Simulation summary

* GaZnPS (space group R3m, no. 160): r²SCANh net magnetization 0.0 Bohr magnetons per atom
* InAsSe (space group Pnma, no. 62): optB86b-vdW net magnetization 0.0 Bohr magnetons per atom
* Co₂FeTi (space group Fm3̄m, no. 225): DFT-r2SCAN net magnetization 1.4 Bohr magnetons per atom
* Zr4Ni3Rh (space group Pmm2): DFT-r2SCAN net magnetization 0.0 Bohr magnetons per atom
* V₂CoMgBa₂F₁₄ (space group C2/c, no. 15): r²SCAN+U (remark: the magnetic order is undecided) net magnetization 0.0 Bohr magnetons per atom
* In₃Te₂Se₂ (space group C2/m, no. 12): r²SCAN+rVV10 net magnetization 0.0 Bohr magnetons per atom
* Sn₇GeO₁₆ (space group Immm, no. 71): DFT-r2SCAN net magnetization 0.0 Bohr magnetons per atom
* RuNi₃Si₂ (space group Pmc2₁, no. 26): DFT-r2SCAN net magnetization 0.0 Bohr magnetons per atom
* Al₂MgGeN₄ (space group Pmn2₁, no. 31): DFT-HSE06 net magnetization 0.0 Bohr magnetons per atom
* alpha-trisilicon tetranitride: r²SCAN+rVV10 net magnetization 0.0 Bohr magnetons per atom
* Al₆Zn₃La₂ (space group P6̄2m, no. 189): DFT-r2SCAN net magnetization 0.0 Bohr magnetons per atom
* Hg₃(AsO₄)₂ (mercury(II) orthoarsenate) (space group P2₁/c, no. 14): DFT-r2SCAN net magnetization 0.0 Bohr magnetons per atom
* C15 ZrZn2 (space group Fd-3m): DFT-r2SCAN net magnetization 0.4 Bohr magnetons per atom; vs experiment: saturation moment per atom = 0.04 μB (ground state)
* Nb₂NaO₄ (space group Imm2, no. 44): DFT-r2SCAN (remark: the magnetic order is undecided) net magnetization 0.0 Bohr magnetons per atom
* Au2MnAl (space group Fm-3m): DFT-r2SCAN net magnetization 1.0 Bohr magnetons per atom; vs experiment: saturation moment per atom = 1.05 μB (L21, spontaneous magnetisation at 4.2 or 5 K)
* AlCoFe₂ (space group P4/nmm, no. 129): DFT-r2SCAN net magnetization 1.6 Bohr magnetons per atom
* GaTiOF5 (space group P1): DFT-r2SCAN net magnetization 0.0 Bohr magnetons per atom
* GeSi2O6 (space group C2): DFT-HSE06 net magnetization 0.0 Bohr magnetons per atom
* VNiP (space group Pnma): DFT-r2SCAN net magnetization 0.0 Bohr magnetons per atom
* GaNi₂Tm₆ (space group Immm, no. 71): DFT-r2SCAN (remark: 4f moments left out) net magnetization 0.0 Bohr magnetons per atom
* Li₃SbO₄ (lithium orthoantimonate) (space group I4̄3m, no. 217): DFT-r2SCAN net magnetization 0.0 Bohr magnetons per atom
* Tc₂ULa₂ (space group P4/mbm, no. 127): r²SCAN+rVV10 net magnetization 0.0 Bohr magnetons per atom
* Na₄Fe(As₃O₉)₂·4H₂O (space group P1̄, no. 2): r²SCAN+U (remark: the magnetic order is undecided) net magnetization 0.1 Bohr magnetons per atom
* h-ditungsten trinitride: DFT-r2SCAN net magnetization 0.0 Bohr magnetons per atom